When AlCOSc (space group #186) is calculated with r2SCAN+rVV10, the E$_{form}$ is -1.96 eV per atom.
We ran HSE06 hybrid DFT on Ba4AgGa5Se12 (space group P-4) and found that its E$_{form}$ is -1.32 eV per atom.
We ran r2SCAN meta-GGA on Nd$_{3}$O$_{7}$Sb (space group #63) and found that its E$_{form}$ is -3.11 eV per atom.
We ran r2SCAN meta-GGA on Pr2Ti3O8Br2 (space group Pbcn) and found that its E$_{form}$ is -3.24 eV per atom.
When Ba$_{5}$CaIr$_{4}$O$_{18}$ (space group #1) is calculated with r2SCAN meta-GGA, the E$_{form}$ is -1.88 eV per atom.
We ran r2SCAN meta-GGA on CdPt$_{15}$Si$_{24}$ (space group #156) and found that its E$_{form}$ is -0.45 eV per atom.
When Y3Ge6N11 (space group P4bm) is calculated with HSE06 hybrid DFT, the E$_{form}$ is -0.57 eV per atom.
When AsMgPt$_{5}$ (space group #123) is calculated with r2SCAN meta-GGA, the E$_{form}$ is -0.53 eV per atom.